Within MACE-MPA-0 (machine-learned potential), the (10-10) Pb3SeTe2 surface (P-3m1) (11.6 Å film) is found to have a surface energy of 0.3 J/m².